{"compound": "first transition state in the aqueous cleavage of the Si-O bond of Si(CH(CH3)2)(OH)2-OSiH3 (a cluster model of a low-k film or a silane's monolayer) by acid hydrolysis with H3O⁺", "system": "3 further explicit waters, etchant at 1 mol/L, associative path; at this point: Si-O forms and 2 H transfers", "method": "ωB97M-V/SMD//B3LYP-D4", "Si–O(leaving group) Wiberg bond index": 0.47, "IAO charge on the central Si atom [e]": 1.77, "IAO-derived partial atomic charge on the O being displaced [e]": -0.88, "bond order (Wiberg) of the nascent Si–O bond": 0.33}
{"compound": "pristine GaAs(110) surface", "system": "reaction SiMe3(NMe2) → SiMe3* + NMe2* (dissociative adsorption), 1.35 nm² cell", "method": "RPBE//r2SCAN+rVV10", "remark": "r2SCAN+rVV10 missed its lab check on barriers", "transition-state energy relative to the adsorbed state [eV]": 1.31, "apparent barrier referenced to separated reactants [eV]": 1.80, "reverse barrier [eV]": 0.91, "overall activation energy, largest rise from any state to a later one [eV]": 1.80}
{"compound": "a-HfO2/a-In2O3 stack", "system": "O atom (bonded to 3 Hf at 1.95 to 2.63 Å; 1.7 Å into the amorphous HfO2 from the interface) in a stack", "method": "r2SCAN ΔSCF on HSE06 geometries", "remark": "atoms' shifts narrowly missed their lab check; one small model of the interface; includes this model's interface dipole", "O 1s binding energy shift relative to the average inside the amorphous In2O3 [eV]": -0.43}
{"compound": "F loss from SiClF2* to give SiClF* and F* on Si-terminated C49-TiSi2(021) (a axis shortest, b axis longest)", "method": "r2SCAN+rVV10//rev-vdW-DF2", "remark": "the same calculation in rev-vdW-DF2 missed its lab check", "energy barrier for the surface reaction from the adsorbed initial state [eV]": 0.81}
{"compound": "reaction Ru(EtCp)(dmpd)* + O* → Ru(EtCp)* + CH3C(CH2)CHC(CH2)(CH3)O* on Ru(10-15)", "system": "dmpd: 2,4-dimethylpentadienyl", "method": "RPBE//rev-vdW-DF2", "remark": "this method puts whole depositions too far uphill", "ΔrE for separately adsorbed species [eV]": -0.12}
{"compound": "gas-phase dissociative ionization e⁻ + Ru(allyl)I → RuI + allyl⁺ + 2 e⁻", "method": "CCSD(T)//ωB97X-D3(BJ)", "remark": "not checked against measurements", "thermochemical reaction threshold ΔE(0 K) [eV]": 11.35}
{"compound": "CdTe", "space_group": "F-43m", "system": "Co on Cd's site at the intrinsic stacking fault on (111), charge 0", "method": "DFT-r2SCAN", "magnetic moment of Co at the site nearest the fault plane [μ_B]": 2.44, "magnetic moment of Co far from the fault [μ_B]": 2.44}
{"compound": "amorphous Ga2O3", "system": "Ga atom (bonded to 4 O; 3.97 Å from the defect) at interstitial H (charge -1; as a hydroxyl; nearest metals Ga at 2.6 Å, Ga at 2.6 Å, Ga at 2.8 Å, Ga at 2.9 Å and Ga at 3.1 Å)", "method": "DFT-r2SCAN", "remark": "not checked against measurements; a learned potential made the glass; metals trap two of the electrons, and in HSE06 such forms are almost never as stable as charge +1; includes a lasting rearrangement of the glass; without the cell's charged background, about 0.2 eV higher per unit of positive charge; with the core hole its sign may differ", "initial-state Ga 1s core-level binding energy shift relative to the Ga average in the defect-free film [eV]": -0.07, "ΔEB(Ga 1s, initial state) with respect to the same site in the defect-free cell [eV]": 0.03}